Computed values

cubic Nb4Mn3Fe in Im-3m, no. 229 by r2SCAN => formation energy 0.04 eV per atom
rhombohedral BaSnF6 (barium hexafluorostannate) in R-3, no. 148 by HSE06 => computed least direct gap 7.57 eV
orthorhombic Cs12LiAg5BiTa5Te24 in F222, no. 22 by r2SCAN => bulk modulus 12 GPa
tetragonal TiW2Au(001) surface in P4/nmm, no. 129 by r2SCAN => adsorption energy of whole H2O in r2SCAN -0.32 eV